Simulation summary

L10 NbIr (biaxial ε∥ = -1.6%, (110) plane) was studied in r²SCAN, where its density of states within about 0.2 eV of the Fermi level equals 0.751 states/eV per atom, its mean Fermi velocity equals 6.453 10⁵ m/s, its energy relative to the unstrained cell equals 8.012 meV/atom and its mean in-plane stress, positive in tension equals -5.127 GPa.